DFT results

r2SCAN predicts that B on In's site in ZnInGaO4 (R3m) (ordered model, charge +3, 1 unpaired electron, B relaxed off the site) has a boron–oxygen separation for the 4th closest O in the combined coordination environment of B and its unrelaxed site of 1.54 Å, a B–O stretching force constant for the 4th nearest O among the neighbors of B and of its initial site of 6.2 eV/Å², a boron–oxygen separation for the 5th closest O in the combined coordination environment of B and its unrelaxed site of 2.48 Å, a B–O stretching force constant for the 5th nearest O among the neighbors of B and of its initial site of 2.7 eV/Å², a boron–oxygen separation for the 6th closest O in the combined coordination environment of B and its unrelaxed site of 3.00 Å and a B–O stretching force constant for the 6th nearest O among the neighbors of B and of its initial site of 0.3 eV/Å².

r2SCAN gives a B substitutional on In (B_{In}) in bixbyite In₂O₃ (Ia3̄) (C2-symmetric In site, q = +3, 1 unpaired electron(s), off-centre B) a boron–oxygen separation for the 4th closest O in the combined coordination environment of B and its unrelaxed site of 1.58 Å, a B–O stretching force constant for the 4th nearest O among the neighbors of B and of its initial site of 2.7 eV/Å², a boron–oxygen separation for the 5th closest O in the combined coordination environment of B and its unrelaxed site of 2.56 Å, a B–O stretching force constant for the 5th nearest O among the neighbors of B and of its initial site of 2.3 eV/Å², a boron–oxygen separation for the 6th closest O in the combined coordination environment of B and its unrelaxed site of 3.03 Å and a B–O stretching force constant for the 6th nearest O among the neighbors of B and of its initial site of 0.1 eV/Å².